DFT results

compound & case & method & remark & ΔE$_{ads}$ before reaction (negative if bound) [eV] & reaction energy from separated reactants to separated products [eV] & energy of the separated products relative to the separated reactants, at the best site found [eV] & reaction energy excluding product desorption (separated reactants to adsorbed products) [eV] & ΔE$_{des}$ of the gaseous product [eV] \\
\hline
OH-terminated amorphous SiO$_2$ (4.1 OH/nm²) & reaction O-H* + SiMe3(NEt2) → O-SiMe2(NEt2)* + CH4 (first ligand exchange), 1.45 nm² slab cell & rev-vdW-DF2//r²SCAN+rVV10 & not checked against measurements; one patch of a glass that a learned potential made & -0.99 & -1.67 & -2.04 & -1.84 & 0.17 \\